DFT results

Crystal & Symmetry & System & Functional & Remark & Total energy with respect to the I41/a structure [meV/atom] \\
\hline
SrWO4 & Cmc21 & - & DFT-r2SCAN & doubtful: it includes the strain energy of another functional's geometry & 93.76 \\
scheelite-type PbWO4 & I41/a & relaxed from C2/c & DFT-PBEsol & - & 0.000 \\
YNbO4 & I41/amd & - & TPSS & doubtful: it includes the strain energy of another functional's geometry & 111.0 \\
BaWO4 & I41/amd & - & LAK & doubtful: it includes the strain energy of another functional's geometry & 53.48 \\
zircon ScVO4 & - & - & DFT (LDA) & - & -1.86 \\